First-principles data

When TiZr3Mo2C3 (space group No. 156) is calculated with MACE-MPA-0 (machine-learned potential), the elastic constant C44 is 22.21 GPa, the Poisson's ratio (Hill average) is 0.360, the longitudinal speed of sound in a polycrystal is 5.441 km/s, the transverse speed of sound in a polycrystal is 2.543 km/s and the elastic Debye temperature is 350.5 K. We ran HSE03 on Mn3FeAl4 (space group P4/mmm) (-1.5% biaxial strain in the (110) plane) (remark: doubtful: it relaxed to a cell whose proportions differ from the given one's by over 8%) and found that its calculated band gap is 0.00 eV. When tiemannite (mercuric selenide) ((111) biaxial strain, ε = -3%) is calculated with DFT (r2SCAN), the energy relative to the unstrained cell is 13.49 meV/atom and the mean in-plane stress, positive in tension is -2.395 GPa. When chalcopyrite zinc germanium dinitride is calculated with DFT-PBEsol, the static dielectric constant is 10.7. We ran DFT (r2SCAN) on moly disilicide (space group No. 123) (using the FeSi2 cell parameters) and found that its lowest optical phonon at the zone centre (negative if imaginary) is 235.1 cm⁻¹. We ran hybrid DFT (HSE06) on PbSeS (space group No. 31) and found that its density is 5.838 g/cm³, its mean distance to the nearest neighbour is 2.472 Å, its lattice constant a is 4.526 Å, its lattice constant b is 5.544 Å, its lattice constant c is 7.215 Å and its mean distance from Se to its nearest neighbour is 2.218 Å. We ran PBEsol+DMFT on MgRuZn (space group No. 74) and found that its largest lasting moment of a d shell in the paramagnet is 0.109 μB, its largest instantaneous moment of a d shell is 1.393 μB and its mass enhancement of the quasiparticles is 1.161. We ran DFT (r2SCAN) on ZrNi6Al (space group No. 123) (P = 8 GPa) and found that its change in volume is -3.707 %.